First-principles data

Formula, Space group, Case, Theory, Result
SnC, P6_3mc, "B replacing C (site 1 of 2), 1 in 16", GGA-PBEsol, theoretical widest band gap in the vicinity of the Fermi level 0.619 eV; theoretical gap between the highest occupied and lowest unoccupied levels 0.000 eV
YTe(11-20) slab, P6_3/mmc, 4.2 Å film, GGA-PBE, vacuum work function 3.58 eV
RhAl3(1 1 1) slab, Pm-3m, 4.4 Å film, GGA-PBEsol, DOS within ~0.2 eV of EF 0.362 states/eV per atom
HfS2, P6_3/mmc, "nanosheet, 1 layer", PBE+D3(BJ), mean NN distance 2.560 Å; height difference Δz between the highest and lowest atoms 3.136 Å; unit cell dimension a 3.505 Å
Al3GaN4, P-43m, -, PET-OMat-S (machine-learned potential), enthalpy of mixing ΔH_mix from the F-43m end members GaN and AlN 0.400 meV atom⁻¹
SnSi2Ge3(0 1 0) slab, Imm2, "18.2 Å film, hydrogen-capped", r²SCAN, film thickness t between the outermost non-hydrogen atom centers 16.37 Å; minimum pair distance r_min (H atoms omitted) 2.384 Å
In2Ga3As5, R3m, "Si replacing As (site 3 of 5), 20% Si", PBE+D3, theoretical gap between the highest occupied and lowest unoccupied levels 0.000 eV
NiO2(1 1 0) slab, I4/m, 13.3 Å film, GGA-PBEsol, vacuum work function 7.46 eV